crystal & space group & system & theory & first-inflection energy of the oxygen K absorption edge with a full 1s core hole [eV] & O K-edge first-peak energy with a full core hole [eV] & X-ray absorption cross section at the first maximum of the oxygen K edge in the full-core-hole approximation [Mb] & position of the oxygen K-edge absorption maximum in the full core-hole (FCH) approximation [eV] \\
\hline
tetragonal BaCu₂O₂ & No. 141 & element: O, hole: whole & r2SCAN, with a whole hole & 531.3 & 531.99 & 1.429 & 532.0 \\